r2SCAN+SOC run on orthorhombic VWN2 [Imm2, No. 44], (100) slab, 9.8-Å-thick slab finished: electronic DOS in a window of about ±0.2 eV centered on the Fermi energy = 0.416 states/eV per atom
r2SCAN+SOC run on Zr2Rh [I4/mcm], (101) surface, 8.4 Å film finished: electronic DOS in a window of about ±0.2 eV centered on the Fermi energy = 1.152 states/eV per atom
DFT (PBEsol) run on orthorhombic VW3 [Cmmm, No. 65], (010) slab, 6.7-Å-thick slab finished: electronic DOS in a window of about ±0.2 eV centered on the Fermi energy = 1.008 states/eV per atom
r2SCAN+rVV10 run on monoclinic MoReS4 [Pm, No. 6], two-dimensional crystal, 2-layer finished: electronic DOS in a window of about ±0.2 eV centered on the Fermi energy = 0.513 states/eV per atom
DFT (r2SCAN) run on W2Mo [I4/mmm], (001) surface, 9.4 Å film finished: electronic DOS in a window of about ±0.2 eV centered on the Fermi energy = 0.992 states/eV per atom
DFT (PBE) run on orthorhombic CoNiB [Ima2, No. 46], (010) slab, 7.5-Å-thick slab finished: electronic DOS in a window of about ±0.2 eV centered on the Fermi energy = 0.977 states/eV per atom, spin polarisation in the vicinity of the Fermi level = -31.48 %, highest spin moment of any atom = 1.398 μ_B
DFT (PBEsol) run on tetragonal ordered W0.25Mo0.75 [P4/mmm, No. 123], (110) slab, 4.4-Å-thick slab finished: electronic DOS in a window of about ±0.2 eV centered on the Fermi energy = 1.027 states/eV per atom
DFT (PBE) run on TiRuNiAl [P4mm] finished: electronic DOS in a window of about ±0.2 eV centered on the Fermi energy = 0.378 states/eV per atom, ⟨v_F⟩ = 3.836 10⁵ m/s
DFT (PBEsol) run on Cu3Al2, (001)-oriented slab, ~10 Å thick ({103} of the parent tetragonal lattice), outermost Al replaced by In (remark: doubtful) finished: electronic DOS in a window of about ±0.2 eV centered on the Fermi energy = 0.329 states/eV per atom
DFT (PBEsol) run on Rb2PdAgF6 [I4/mmm], (100) surface, 9.2 Å film finished: electronic DOS in a window of about ±0.2 eV centered on the Fermi energy = 0.319 states/eV per atom
DFT (LDA) run on Pd2Ni3 [C2/m], (100) surface, 11.2 Å film finished: electronic DOS in a window of about ±0.2 eV centered on the Fermi energy = 1.648 states/eV per atom, spin polarisation in the vicinity of the Fermi level = -75.83 %, highest spin moment of any atom = 0.785 μ_B
revPBE run on orthorhombic SrFe2O3 [Cmmm, No. 65] finished: electronic DOS in a window of about ±0.2 eV centered on the Fermi energy = 0.740 states/eV per atom, spin polarisation in the vicinity of the Fermi level = -54.84 %, highest spin moment of any atom = 2.869 μ_B